According to r2SCAN+rVV10, the reaction O-H* + O-Sn(OMe)3* → (O)2Sn(OMe)2* + MeOH (later ligand exchange; following O-H* + Sn(OMe)4 → O-Sn(OMe)3* + MeOH; the grafted Sn is bonded to one O and one OH of the surface) on hydroxylated rutile SnO2(110), with 4.7 terminal OH and 4.7 bridging OH per nm² (1.29 nm² cell) (remark: sensitive to the slab's thickness; the starting surface has a lower form) has a Bader net atomic charge on the reacting H atom, transition state of 0.62 e and a Bader net atomic charge on the reacting Sn atom, transition state of 2.50 e.

According to r2SCAN+rVV10, the reaction O-H* + ZnEt2 → O-ZnEt* + C2H6 (first ligand exchange) on OH-terminated amorphous Al2O3 (7.2 OH/nm²) (in-plane supercell area 1.11 nm²) (remark: one patch of a glass that a learned potential made) has a Bader net atomic charge on the reacting H atom, transition state of 0.46 e, a Bader net atomic charge on the reacting Zn atom, transition state of 0.97 e and a Bader net atomic charge on the reacting C atom, transition state of -0.41 e.